Formula	Case	Method	Result
B(NH2)2–NHB(NH2)2 in an aqueous environment	before any attack on the bond shown by the dash	ωB97M-V/SMD//B3LYP-D4	B-N Wiberg bond order (bond to the leaving group) 0.99; intrinsic atomic orbital charge on the central B 0.74 e; intrinsic atomic orbital charge on the leaving N -0.86 e; HOMO energy -8.926 eV; LUMO energy (may be a diffuse state) 0.605 eV
second intermediate in the aqueous cleavage of the B-N bond of B(NH2)2-NHB(NH2)2 (a cluster model of boron nitride) by HF2⁻	3 further explicit waters, etchant at 1 mol/L, associative path; at this point: adduct	ωB97M-V/SMD//B3LYP-D4	B-N Wiberg bond order (bond to the leaving group) 0.67; intrinsic atomic orbital charge on the central B 0.86 e; intrinsic atomic orbital charge on the leaving N -0.72 e; B-F Wiberg bond order (new bond) 0.71
second transition state in the aqueous cleavage of the B-N bond of B(NH2)2-NHB(NH2)2 (a cluster model of boron nitride) by OH⁻	3 further explicit waters, etchant at 1 mol/L, associative path; at this point: H transfer	ωB97M-V/SMD//B3LYP-D4	B-N Wiberg bond order (bond to the leaving group) 0.68; intrinsic atomic orbital charge on the central B 0.76 e; intrinsic atomic orbital charge on the leaving N -0.80 e